- monoclinic Ge4Sn2SeTe5 [Cm, monoclinic]: HSE06 hybrid DFT (remark: doubtful: the cells may differ in a second way, such as a distortion that only some of them made, so their differences needn't come from the stated change) direction-averaged hole mass m_h (harmonic mean) 0.512 m₀
- monoclinic Ag6Pd2Mg [C2/m, monoclinic], (001) surface, film 12.0 angstroms in thickness: r2SCAN meta-GGA mean nearest-neighbor separation 2.792 angstrom, film thickness t from the outermost nuclear positions 10.20 angstrom, minimum atomic pair distance r_min 2.729 angstrom
- tetragonal NbTiHf2N4 [I-4m2, tetragonal]: DFT (PBEsol) lowest zone-center optical phonon frequency (negative if imaginary) 142.3 cm^-1
- tetragonal Al3Ti2 [P4/m, tetragonal], (110) surface, film 4.4 angstroms in thickness: HSEsol work function 3.78 eV
- LaZr2Sn [Cmcm], (001) surface, 8.8 Å film: AM05 work function 2.57 eV
- In2Au2Ca, (100) thin film, thickness ≈ 9 Å, indices referred to the ordered cell: HSE12 work function 3.90 eV
- monoclinic Au2Ba3Ge4 [C2/m, monoclinic]: HSE06 hybrid DFT calculated bandgap energy 0.00 eV
- tetragonal CuAgRb2Br4Cl2 [I4/mmm, tetragonal], substitutional O impurity at the Cl site, 1 out of 8: r2SCANh maximum spin magnetic moment on a single atom 0.219 μ_B
- TaNi2Al5 [I4/mmm], (100) surface, 9.8 Å film: DFT (PBEsol) work function 4.51 eV
- orthorhombic Sr3AsSb [Pmmn, orthorhombic], substitutional S impurity at the As site, 1 out of 6: r2SCAN meta-GGA lattice constant a 4.747 angstrom, lattice parameter b 7.607 angstrom, lattice constant c 9.811 angstrom, doped-site bond distance d_avg, averaged over the 7 nearest neighbours 3.160 angstrom, change in cell volume per atom -0.921 %
- monoclinic AuYSrSe3 [P21/m, monoclinic], (010) surface, film 4.1 angstroms in thickness: HSE06 hybrid DFT calculated bandgap energy 2.22 eV
- tetragonal NiTiBaAs2 [I-4m2, tetragonal], (100) surface, film 8.0 angstroms in thickness: r2SCAN+rVV10 magnetic moment 0.16 μB/atom
- cubic RuMo3 [Pm-3n, cubic], substitutional Cu impurity at the Ru site, 1 out of 8: r2SCAN meta-GGA energy of substitution 0.46 eV
- VSnGe [P3212]: r2SCAN meta-GGA electronic DOS in a window of about ±0.4 eV centered on the Fermi energy 0.448 states/eV per atom, spin polarisation near the Fermi level 2.06 %, isotropic shear modulus μ (Hill approximation) 73.04 GPa, isotropic Young's modulus in the Voigt–Reuss–Hill (VRH) scheme 179.9 GPa, maximum spin magnetic moment on a single atom 1.133 μ_B, ΔE_mix vs. P6222 VGe2 and P6222 VSn2 53.80 meV atom⁻¹
- V3Mo3Sb2 [R32], (10-10) surface, 4.1 Å film: r2SCAN meta-GGA mean nearest-neighbor separation 2.465 angstrom, film thickness t from the outermost nuclear positions 3.157 angstrom, minimum atomic pair distance r_min 2.278 angstrom
- Mg2MnI6 [P-31m], sheet, 2 layers: PBEsol+SOC maximum spin magnetic moment on a single atom 4.345 μ_B, maximum on-site orbital magnetic moment (absolute value) 0.026 μ_B